According to r2SCAN+rVV10, a CaS(100)/CaCN<sub>2</sub>(01-12) junction has a work of separation per unit area of 0.515 J/m², a d<sub>min</sub> (film–substrate) of 2.55 Å and an interface dipole potential of 0.476 eV.

At the r2SCAN+rVV10 level, a hexagonal CdS(10-10)/Ag<sub>2</sub>ZnSnS<sub>4</sub>(103) junction shows a work of separation per unit area of 0.584 J/m², a d<sub>min</sub> (film–substrate) of 2.32 Å and an interface dipole potential of -0.0740 eV.

At the DFT (r2SCAN) level, Rh<sub>2</sub>CoFe<sub>4</sub>Mn (P4/nmm, no. 129) shows an in-plane strain for the best match to the InP(001) substrate without symmetry breaking of 0.7 %, a minimum coincidence cell area A<sub>min</sub> on InP(001) for misfit up to 2% of 17 Å², an ε<sub>misfit</sub> for the best simple lattice match to InP(001) without symmetry breaking of 0.7 % and a strain ε at the optimal simple lattice match with InP(001) of 0.7 %.

According to r2SCAN+rVV10 with HSE06 band edges, Ag<sub>2</sub>SiO<sub>3</sub>(010) on an InGaSb<sub>2</sub>(100) [zincblende (110)] substrate has a valence band offset (film relative to the substrate) of -1.62 eV and a conduction band offset (film relative to the substrate) of 0.282 eV.

According to r2SCAN+rVV10, a Bi<sub>2</sub>SiO<sub>5</sub>(100)/hexagonal GaN(11-20) junction has a work of separation per unit area of 2.71 J/m², a d<sub>min</sub> (film–substrate) of 1.89 Å and an interface dipole potential of 0.565 eV.

According to r2SCAN+rVV10 with HSE06 band edges, WSSe on ZrSSe has a conduction band offset (top layer relative to the bottom layer) of 1.58 eV.

At the DFT (r2SCAN) level, WTa<sub>3</sub>C<sub>3</sub> (R3m, no. 160) shows an in-plane strain for the best match to the AlN(0001) substrate without symmetry breaking of 0.6 %, a minimum coincidence cell area A<sub>min</sub> on AlN(0001) for misfit up to 2% of 8 Å², an ε<sub>misfit</sub> for the best simple lattice match to AlN(0001) without symmetry breaking of 0.6 % and a strain ε at the optimal simple lattice match with AlN(0001) of 0.6 %.

According to r2SCAN+rVV10, Mg<sub>9</sub>Cu<sub>2</sub>S<sub>10</sub> (P-3m1, no. 164) (partner: Ag(001)) has an interfacial adhesion work W<sub>adh</sub> with Ag(001) at the r²SCAN+rVV10 level of 1.66 J/m².